DFT results

crystal	case	theory	Δz of TiO at 9.22 fs [Å]	Δz of TiO at 19.4 fs [Å]	Δz of TiO at 30.78 fs [Å]	Δz of TiO at 44.48 fs [Å]	Δz of TiO at 60.38 fs [Å]	Δz of TiO at 82.83 fs [Å]
initially bare TiN(100), then modified (N replaced by O: 1.4 per nm²)	recoil ejection of TiO from the surface, kick along the outward normal to the group TiO as a whole with ligands that it shared with its neighbours, which has 4 Ti-N and 4 O-Ti bonds to the surface and whose Ti lies 0.20 Å below the highest atom, 0.71 nm² cell at 0 K, one trajectory after a recoil of 11.17 eV	r²SCAN molecular dynamics	0.520	1.05	1.56	2.05	2.51	3.04